Calculated properties

- rhombohedral Hf4CN3(11-20) surface [R-3m], 6.4 Å thick layer: revPBE (remark: doubtful: it includes the strain energy of another functional's geometry) surface formation energy 2.93 J/m²